Calculated properties

Compound & Symmetry & Functional & m_spin(Pd) [μB] \\
\hline
Pd & Fm-3m, No. 225 & vdW-DF3-opt2 & 0.13 \\